bare Mo(110) surface relative to amorphous SiO₂ with 4.1 OH nm⁻², initial uptake of MoOCl4 after the inhibitor (dimethylamino)trimethylsilane (100 Pa; a layer with a one-molecule gap in each cell wherever it stays), P_prec = 10 Pa / transition-state theory on rev-vdW-DF2//r2SCAN+rVV10 (no better than guessing on published processes) (remark: this method missed its lab check on sticking probabilities; first steps on ideal surfaces, not a film's selectivity; one patch of a glass that a learned potential made; the slab has a lower form; this approach missed its lab check on selectivity; uptake on Mo(110) may be too high) / log10 of the uptake rate on Mo(110) over that on SiO2 (250 °C) 8.7